First-principles data

compound	case	theory	remark	log10 of the net rate per site in s⁻¹ at 150 °C, ignoring competing reactions	log10 of the net rate per site in s⁻¹ at 250 °C, ignoring competing reactions	log10 of the net rate per site in s⁻¹ at 350 °C, ignoring competing reactions
bare Ru(0001) slab	reaction Hf(NMe2)4 → C8H23HfN4* + H* (by C-H scission; Hf(NMe2)4 = tetrakis(dimethylamido)hafnium) at a full inhibitor layer of (dimethylamino)trimethylsilane (bound by SiMe3(NMe2) → SiC5H14N* + ½ H2; 1.9 per nm²), 1.57 nm² supercell, gas pressure 10 Pa	transition-state theory on optB88-vdW//r2SCAN+rVV10	not checked against measurements; assumes that the H is carried off; the inhibitors move aside, over an unknown barrier; with estimated vibrations	-8.9	-8.5	-8.2
amorphous Si3N4 with 4.3 NH2 and 4.3 NH per nm²	reaction N-H* + Hf(NMe2)4 → N-Hf(NMe2)3* + HNMe2 (Hf(NMe2)4 = tetrakis(dimethylamido)hafnium) at a full inhibitor layer of trichloro(propyl)silane (bound by Si(nPr)Cl3 + H* → SiC3H7Cl2* + HCl; 2.6 per nm²), 1.16 nm² cell, gas at 10 Pa	transition-state theory on ωB97M-V//r2SCAN+rVV10	not checked against measurements; an unconfirmed saddle; its edge-sharing tetrahedra may be unusually reactive; one patch of a glass that a learned potential made; the separated products may be too high; the slab has a lower form; with estimated vibrations	-26.0	-22.3	-19.8